First-principles data

| Compound | Space group | System | Theory | Remark | Axial hyperfine parameter b of ⁹¹Zr (defined by A∥ = a + 2b) [MHz] |
|---|---|---|---|---|---|
| monoclinic ZrO2 | P21/c | Cl on O's site next to La on Zr's site, charge -1, spin 1/2, on the O site with 3 Zr at a mean 2.09 Å, about C1 symmetry, nucleus: Zr with 6 O at 2.05 to 2.30 Å and 1 Cl at 2.49 Å, with the most spin | DD-PBE0 on HSE06 geometries | hardly checked against measurements for such a metal; the orbital term is left out, and may be large; the isotropic part lacks core polarization | 10.0 |